Calculated properties

Compound	Space group	Functional	Volume per atom [A^3/atom]
Ba2Pd3AgIn4	P-4m2	r2SCAN	25.2
NaBa3US6	R-3c	r2SCAN+rVV10	27.9